Simulation summary

Formula  System  Method  Remark  ¹⁷O QCC (C_Q) [MHz]  Asymmetry parameter of the nuclear quadrupole interaction
amorphous InGaZnO4 of low density (5.24 g/cm³)  O atom (bonded to 2 In and 2 Ga at 1.90 to 2.21 Å), defect-free, quenched sample 1  r²SCAN  such values missed their lab check; a learned potential made the glass  -2.19  0.89